First-principles data

a-SiO2 with an OH site density of 4.1 sites/nm², reaction O-[C5H13O2Si]* + Mo(NtBu)2(NMe2)2 → O-Mo(NtBu)2(NMe2)* + [C5H13O2Si]NMe2 (Mo(NtBu)2(NMe2)2 = bis(tert-butylimido)bis(dimethylamido)molybdenum) at a full inhibitor layer of trimethoxy(propyl)silane (bound by Si(nPr)(OMe)3 + H* → SiC5H13O2* + CH4O; 2.8 per nm²), less one molecule per cell,, 1.45 nm² periodic slab, gas held at 10 Pa
functional: transition-state theory on optB88-vdW//r2SCAN+rVV10
remark: not checked against measurements; an unconfirmed saddle; one patch of a glass that a learned potential made; the slab has a lower form; with estimated vibrations
log10[k(250 °C)/s⁻¹] for the adsorbed precursor state reacting: -13.9